Formula & Symmetry & Functional & Result \\
\hline
YFeNi4 & P-6m2 & r²SCAN & Im ε_inter at ħω = 0.5 eV 66; Im ε_inter at ħω = 0.75 eV 63; Im ε_inter at ħω = 1 eV 54; Im ε_inter at ħω = 1.25 eV 43; Im ε_inter at ħω = 1.5 eV 30; Im ε_inter at ħω = 2 eV 24 \\
Ta3Nb3Sn2 & Pmm2 & r²SCAN & Im ε_inter at ħω = 3 eV 19; Im ε_inter at ħω = 5 eV 10 \\
Sc2MnIn & P4/mmm & r²SCAN & Im ε_inter at ħω = 0.5 eV 43; Im ε_inter at ħω = 0.75 eV 32; Im ε_inter at ħω = 1 eV 23; Im ε_inter at ħω = 1.25 eV 15; Im ε_inter at ħω = 1.5 eV 13; Im ε_inter at ħω = 2 eV 14 \\
cubic ZnBi3Ba4O12 & Im-3m & r²SCAN & Im ε_inter at ħω = 0.5 eV 0.00; Im ε_inter at ħω = 0.75 eV 0.20; Im ε_inter at ħω = 1 eV 0.82; Im ε_inter at ħω = 1.25 eV 0.46; Im ε_inter at ħω = 1.5 eV 0.20; Im ε_inter at ħω = 2 eV 0.87 \\